Calculated properties

a neutral Kr atom interacting with a neutral Cd atom in vacuum (lowest electronic state found, unrestricted calculation) was studied in scalar-relativistic r²SCAN, where its net number of unpaired spins at a separation of 0.7 Å equals 2, its net number of unpaired spins at a separation of 0.8 Å equals 0.00, its net number of unpaired spins at a separation of 0.9 Å equals 0.00, its net number of unpaired spins at a separation of 1 Å equals 0.00, its net number of unpaired spins at a separation of 1.1 Å equals 0.00 and its net number of unpaired spins at a separation of 1.2 Å equals 0.00. Within scalar-relativistic MP2, a neutral Si atom interacting with a neutral Sr atom in vacuum (lowest electronic state found, unrestricted calculation) (remark: unlike r2SCAN's) is found to have a net number of unpaired spins at a separation of 0.7 Å of 0.00.